The reaction Ta-N + HCl → Ta-Cl + H-N of one molecule with one Ta-N bond in Ta3N5 (amorphous) (single 1.97 Å bond picked for low TS energy, attacked Ta 5-fold coordinated by N, leaving N 3-fold coordinated by Ta with its other bonds at 100° and 135° to this one) was studied in rev-vdW-DF2 on r²SCAN+rVV10 geometries (remark: the same calculation in r2SCAN+rVV10 missed its lab check on reaction energies; a learned potential made the glass; other bonds change too; the search is unsure in glasses with a metal; the molecule falls apart with no barrier; the attacked bond doesn't fully break), where its product-state energy with the free molecule plus empty glass as the zero of energy (negative = more stable) equals 0.08 eV. Within r2SCAN meta-GGA, Ag hopping between interstitial positions in rhombohedral perovskite LaAlO3 (path: the lowest for long-range travel, charge +1) (remark: rough, as the host's stress is far from linear; a rival form or path lies close; not checked against measurements) is found to have a lowest principal value of the elastic dipole difference, saddle point minus orientation-averaged ground state (positive = expansive) of -4.6 eV, an intermediate principal value of the saddle-point elastic dipole tensor relative to the orientation-averaged ground state (positive = expansive) of 9.4 eV and a largest principal value of the saddle-point elastic dipole tensor relative to the orientationally averaged ground-state dipole tensor (positive for lattice expansion) of 14.9 eV. Within harmonic transition-state theory on r²SCAN+rVV10//rev-vdW-DF2, CH3OH* → CH3* + OH* on Mo(321) precovered with 7.2 Cl atoms/nm² (1.11 nm² surface supercell) (remark: the same calculation in rev-vdW-DF2 missed its lab check on clean surfaces' barriers) is found to have a log10 k_f(200 °C) in s⁻¹ of 4.7, a log10 k_f(300 °C) in s⁻¹ of 6.4, a log10 k_f(400 °C) in s⁻¹ of 7.5 and a log10(k_rev/s⁻¹) at 300 °C, per site at unit coverages of -9.0. A Ga atom (bonded to 4 O; 3.40 Å from the defect) at interstitial H (charge -1; as H on metal; nearest metals Ga at 1.6 Å, Zn at 1.8 Å, Ga at 2.9 Å, Ga at 3.2 Å and In at 3.4 Å) in amorphous In-Ga-Zn oxide (In:Ga:Zn = 3:2:1) was studied in LAK on r²SCAN geometries (remark: such values missed their lab check; a learned potential made the glass; usually not the lowest form at this charge), where its ⁷¹Ga quadrupolar coupling constant C_Q equals 25.2 MHz. [Pd(C3H4N2)(H2O)3]²⁺(aq) + C3H4N2(aq) ⇌ [Pd(C3H4N2)2(H2O)2]²⁺(aq) + H2O (ligand, in any protonation state: imidazole) was studied in r²SCAN-D4/SMD//B3LYP-D4 with no outer waters (remark: the same calculation in ωB97M-V/SMD missed its lab check; the method's mean absolute error on like measurements is 10.1 log units), where its log10 of the stability constant at 25 °C equals 13.4. subsurface interstitial F under the Si-terminated PtSi(011) surface (axes b < a < c, the most weakly bound atom of an adsorbed layer of 10.1 F atoms/nm² (8 per cell), with the others left on the surface, most stable site up to 2.37 Å deep) was studied in rev-vdW-DF2 (remark: the layer reconstructs the surface, and other reconstructions may be lower; metastable, as a structure with a displaced host atom lies lower), where its maximum displacement d_max of any host atom in response to all F in the supercell equals 1.88 angstrom and its lattice distortion energy of the host per cell, induced by all F atoms together equals 3.53 eV. Within G0W0@ωB97X-D3(BJ)//ωB97X-D3(BJ), gaseous VMe4 (name: tetramethylvanadium) (remark: not checked against measurements) is found to have a negative of the energy of occupied level 1 relative to vacuum, counted from the highest, degenerate levels grouped of 7.9 eV, a negative of the energy of occupied level 2 relative to vacuum, counted from the highest, degenerate levels grouped of 9.7 eV, a negative of the energy of occupied level 3 relative to vacuum, counted from the highest, degenerate levels grouped of 9.9 eV, a negative of the energy of occupied level 4 relative to vacuum, counted from the highest, degenerate levels grouped of 10.5 eV, a negative of the energy of occupied level 5 relative to vacuum, counted from the highest, degenerate levels grouped of 13.5 eV and a negative of the energy of occupied level 6 relative to vacuum, counted from the highest, degenerate levels grouped of 14.0 eV. Those unreacted Si-H bonds that were held in place (5 per cell) around the step Si-H* + MoO2Cl2 → Si-MoO2Cl* + HCl on H-passivated Si(111) surface with one H bonded to each top-layer Si (1.2 nm² supercell) was studied in finite-field PBEsol (remark: not checked against measurements; each bond is taken as a local mode), where its total IR int. of their str. modes (before step, out-of-plane E-field) equals 57 km/mol. A Mo-on-Al substitution in wurtzite AlN (net spin moment: 0 μB for charge +3, 1 μB for charge +2) was studied in r²SCAN + one-dimensional multiphonon theory with HSE06 coupling (remark: other routes probably dominate; the repulsion is overstated; such values missed their lab check badly, and real capture can be far faster), where its direct non-radiative multiphonon capture cross-section for holes at room temperature, defect initially in charge state +2 equals 9e-24 cm². Within r²SCAN-D4//ωB97X-D3(BJ), the gas-phase dissociative ionization e⁻ + CuF(hfac) → CuF + hfac⁺ (rearranged) + 2 e⁻ (hfac: hexafluoroacetylacetonato) (remark: not checked against measurements) is found to have a thermodynamic threshold energy at 0 K of 13.77 eV. An O atom (bonded to 3 In and 1 Ga; 3.29 Å from the defect) at an O vacancy holding two H (charge 0; as two H on metals; the missing O was bonded to 2 In, 1 Ga and 1 Zn; nearest metals In at 2.0 Å, In at 2.2 Å, Ga at 2.3 Å, Zn at 2.8 Å and Ga at 3.3 Å) in amorphous multicomponent oxide with In, Ga and Zn cations in a mole ratio of 3:1:2 was studied in r2SCAN meta-GGA (remark: such values missed their lab check; a learned potential made the glass; includes a lasting rearrangement of the glass; the sign means little, as η is near 1), where its ¹⁷O quadrupolar coupling constant C_Q equals 3.63 MHz and its η_Q equals 0.95. Within HSE06 + one-dimensional multiphonon theory, a Pb-on-Zn substitution in cubic ZnS (net spin moment: 1 μB for charge +1, 0 μB for charge 0) (remark: other routes probably dominate; depends on where the coupling is taken; such values missed their lab check badly, and real capture can be far faster) is found to have a direct non-radiative multiphonon capture cross-section for holes at room temperature, defect initially in charge state 0 of 8.8e-23 cm², a direct non-radiative multiphonon capture cross-section for holes at 150 K, defect initially in charge state 0 of 6.4e-24 cm², a direct non-radiative multiphonon capture cross-section for holes at 450 K, defect initially in charge state 0 of 7.2e-22 cm², a C_p (300 K, direct multiphonon capture, defect charge q = 0 before capture) of 1e-15 cm³/s and a thermal activation energy of σ_p near 300 K, hole capture by the defect in charge state 0 of 0.13 eV. Within r2SCAN meta-GGA, the C–H complex (C_B–H_i) in c-BN (charge -2, C1 but nearly Cs symmetry, local vibrational mode: the highest of 3, mainly a stretch of C-H) is found to have an ω_harm of 3518 cm⁻¹, a harmonic frequency with the defect's H replaced by D of 2577 cm⁻¹ and an ω_harm (¹²C → ¹³C at the defect's C) of 3509 cm⁻¹. monolayer In2O3 in the α-In2Se3 structure (octahedral-metal form with centred middle anion (AbCaB), at the polar phase's lattice) was studied in HSE06 on r²SCAN+rVV10 geometries (remark: not checked against measurements; the polar form has no barrier to reversal), where its relative energy with respect to the polar structure equals -258.25 meV per 5-atom cell. Within r²SCAN + one-dimensional multiphonon theory with HSE06 coupling, a vacancy of Si in ZrSiO4 [I41/amd] (net spin 0 μB at charge -2 and 1 μB at charge -3, in a metastable form at charge -2) (remark: one charge is never the lowest (negative U); a lower electronic state was found; the carrier changes its orbital on the way; one vibration describes it poorly; near or past the s-wave limit, so it only shows fast capture; such values missed their lab check badly, and real capture can be far faster) is found to have a direct non-radiative multiphonon capture cross-section for holes at room temperature, defect initially in charge state -3 of 4.7e-12 cm². Within r²SCAN on r²SCAN+rVV10 geometries, a surface Cu atom (bonded to H and 9 Cu, and to Al of the adsorbate; 0.1 Å above the adsorbate-free surface's top heavy atom; one of 2 alike) beside intact adsorbed AlH3(NEtMe2) on adsorbate-free Cu (111) facet (surface coverage 1.14 nm⁻²) (remark: at best metastable, as a reacted form is lower) is found to have a Cu Bader charge (ground state) of -0.09 e and a net Bader charge of the core-ionized copper atom, core-hole charge included of 0.45 e.